First-principles data

Ca2 Rh1 Zn6 (P-3m1) | r2SCAN | atomic volume: 17.9 Å³/atom